Simulation summary

r²SCAN predicts that ThBeB3 in P4/mbm has a modulus of rigidity of 132 GPa and an elastic modulus (E) of 310 GPa. r2SCAN+rVV10 gives ScSiTe<sub>3</sub> in No. 148 a magnetization M of 0.0 μB/atom. r2SCAN+rVV10 gives the (111) surface plane of La<sub>4</sub>O in No. 221 an electron work function of 3.4 eV. r2SCAN+rVV10 gives ScHfIrPtSb<sub>2</sub> in No. 160 a calculated band gap of 1.3 eV. r²SCAN predicts that MgAgSn in No. 216 has a difference in %R between polarizations (λ = 633 nm) of 0 points and a CIELAB a* − b* of 33. HSE06, with r2SCAN's spin-orbit correction gives CdGeSe<sub>3</sub> in No. 20 (wavelength: 470, thickness: 500, diameter: 20, bias: 1.2, gap: HSE06, bands: semilocal) a calculated bandgap of the photodiode absorber of 2.29 eV. r2SCAN, static, by perturbation theory gives KSbP2S6 in P1 a static Kurtz–Perry effective NLO coefficient d<sub>KP</sub> of 21.12 pm/V and a largest static nonlinear optical coefficient d for parallel polarisations of 50.41 pm/V. r²SCAN predicts that the (110) surface plane of Mg<sub>2</sub>CdAs<sub>2</sub> in No. 142 has a surface energy σ of 0.6 J m-2. phonons at Γ and the response to a field (r2SCAN+rVV10) predicts that InSbTe in No. 62 (temperature: 600, bands: hse06, carriers: electrons, doping: 19) has a static relative permittivity supplied to AMSET of 14.5 and a polar phonon effective energy ħω_eff of 18 meV. r2SCAN, with independent particles predicts that Nb3MoN4 in P-6m2 has a thin-film extinction coefficient (k) at λ = 365 nm of 2.30 and a film refractive index at 365 nm of 3.94. Boltzmann equation in r2SCAN+U, with Pb's mass set to 85.5 predicts that PbCu<sub>2</sub>O<sub>2</sub> in No. 15 (temperature: 300, mass of: Pb, mass: 85.5) has an interband tunnelling share of the lattice thermal conductivity at room temperature (Boltzmann equation, r²SCAN+U, modified mass for one element) of 6.47 %, a four-phonon scattering fraction for heat-carrying phonons at room temperature (BTE, r2SCAN+U, one element's mass changed) of 23.3 %, a mean free path Λ<sub>50</sub> at which the normalised cumulative κ<sub>lat</sub> reaches 0.5 (r²SCAN+U BTE, one element's mass modified, T = 300 K) of 13.7 nm, a r²SCAN+U phonon BTE thermal conductivity in the a direction at room temperature with a modified mass for one atomic species of 3.02 W/(m K), a r2SCAN+U phonon thermal conductivity in the b direction at room temperature from the Boltzmann transport equation with one element's atomic mass changed of 2.85 W/(m K) and a lattice thermal conductivity along the c axis at room temperature (BTE, r2SCAN+U, one element's mass altered) of 3.56 W/(m K). r2SCAN+rVV10 predicts that the (114) surface plane of Cu<sub>2</sub>Be<sub>3</sub>Te<sub>4</sub> in No. 115 has a valence band maximum below the vacuum level of 5.0 eV. r²SCAN gives the (10-10) surface plane of thallium(I) phosphate in No. 173 a surface energy σ of 0.2 J m-2. r2SCAN+rVV10 predicts that the (100) surface of RbAgSe2 in P4/mbm has a surface energy σ of 0.3 J m-2. r2SCAN+U gives Ni2Mn2Cr2O9 in P-3c1 a bulk modulus K of 224 GPa. perturbation theory (r2SCAN) predicts that AgIn<sub>5</sub>S<sub>8</sub> in No. 216 (temperature: 600, bands: hse06, carriers: holes, doping: 19) has an AMSET input high-frequency relative permittivity of 7.1. r²SCAN predicts that Ba<sub>3</sub>Ag in No. 62 has a heat of formation of -0.1 eV per atom. PBEsol, with HSE06's band energies predicts that Ag<sub>2</sub>BeGeSe<sub>4</sub> in No. 82 (carriers: electrons) has an electron mobility μ<sub>e</sub> along the most favorable axis, from full electron–phonon matrix elements of 900 cm² V⁻¹ s⁻¹, a basal-plane electron mobility (tetragonal, trigonal or hexagonal crystal) of 790 cm² V⁻¹ s⁻¹, a c-axis electron mobility (tetragonal, trigonal or hexagonal) of 900 cm² V⁻¹ s⁻¹, an n-type weighted mobility μ<sub>n</sub>(m<sub>d</sub>*/m<sub>0</sub>)^(3/2) of 52 cm² V⁻¹ s⁻¹, a momentum relaxation time τ<sub>m</sub> of electrons of 81 fs and a magnitude of the thermoelectric power α for electron doping of 10¹⁸ cm⁻³ within that model of 240 μV K⁻¹. r2SCAN+rVV10 predicts that Ca<sub>2</sub>Ni<sub>3</sub>Ge in No. 166 has a magnetization M of 0.0 μB/atom. HSE predicts that LiMoO<sub>2</sub> in No. 2 has a cell volume per atom of 9 Å³ per atom. r2SCAN+rVV10 predicts that Ca<sub>7</sub>Ti<sub>6</sub>Nb<sub>2</sub>O<sub>24</sub> in No. 155 has a D<sub>calc</sub> of 4.18 g/cm3, an energy above the convex hull of competing phases of 42 meV atom⁻¹ and an energy of cohesion of 6.65 eV per atom. r²SCAN gives B1 yttrium nitride (temperature: 300, carriers: holes, doping: 19) a hole mobility μ<sub>h</sub> at room temperature along the second-highest-mobility axis (AMSET) of 126 cm² V⁻¹ s⁻¹, a ratio of POP to total scattering rate for holes in the pristine crystal at room temperature of 95 %, a hole POP scattering rate at room temperature (undoped crystal) of 22.9 per ps, an AMSET carrier mobility at a p-type doping level of 10¹⁹ cm⁻³ and T = 300 K of 100 cm² V⁻¹ s⁻¹, a p-type conductivity at p = 10¹⁹ cm⁻³ and 300 K (AMSET) of 160 S/cm and a (S²σ)_max for hole doping along the highest-PF axis (AMSET, T = 300 K) of 10.5 μW/(cm K²). r²SCAN predicts that Sm<sub>2</sub>Au<sub>9</sub>Al<sub>3</sub> in No. 15 has a heat of formation of -0.7 eV per atom. r2SCAN+U gives PdCrF<sub>6</sub> in No. 2 a maximum on-site magnetic moment of 2.29 Bohr magnetons, a spontaneous magnetization of 0.00 T and an energy advantage of parallel spin alignment over the best alternative arrangement of -31 meV per magnetic atom.